Simulation summary

PBEsol+DMFT gives ScPtPdZn intermetallic (space group No. 119) a maximum PM-phase persistent d-shell moment of 0.018 μB, a largest instantaneous d-shell magnetic moment of 0.703 μB and a m*/m_band of 1.005.
PBEsol+DMFT predicts that Co4Fe intermetallic (space group No. 166) has a maximum PM-phase persistent d-shell moment of 1.289 μB, a largest instantaneous d-shell magnetic moment of 2.183 μB and a m*/m_band of 2.146.